DFT results

Task: estimate the r2SCAN result for the (1 1 0) surface of magnesium manganese orthosilicate (MgMnSiO4) [Imma] (remark: may be polar).
Answer: surface energy 0.7 J/m²

Task: estimate the HSE06 result for BaTa4O6 [P4/mmm].
Answer: free path beyond which half of the heat is carried at 300 K by the Boltzmann equation in HSE06 29.3 nm and share of the heat-carrying phonons' scattering that is by four-phonon collisions at 300 K by the Boltzmann equation in HSE06 8.7 %

Task: estimate the r2SCAN result for GaSr3Ge3 [Imm2].
Answer: computed band gap 0.0 eV

Q: What does r2SCAN give for BiCa2O4 [Pbam]?
A: The shear modulus is 55 GPa and the Young's modulus is 143 GPa.

Q: What does r2SCAN give for ScP5O14 [Pnma]?
A: The Debye mean of the sound speeds is 3.65 km/s, the highest sound speed in any direction is 7.72 km/s, the lowest sound speed in any direction is 2.64 km/s, the acoustic impedance of a polycrystal is 17.9 MRayl and the least lattice thermal conductivity at 300 K by Cahill's model is 1.16 W/(m K).

Task: estimate the r2SCAN result for Cu2BeSnSe4 [I-4] (temperature: 600, carriers: electrons, doping: 19).
Answer: longitudinal modulus, as AMSET was given it 110 GPa

Q: What does r²SCAN with the gap of HSE06, with independent particles give for pyrochlore Pt2Y2O7 (gap: HSE06, wavelength: 225, period: 100, width: 30, height: 150)?
A: The film's refractive index n at 225 nm is 2.76 and the film's extinction coefficient k at 225 nm is 1.54.

Task: estimate the PBE0 result for Y2Te4O11 [C2/c].
Answer: electronic permittivity 4.07, lowest optical vibration at Γ 39 cm⁻¹ and highest vibration at Γ, with the longitudinal shift 838 cm⁻¹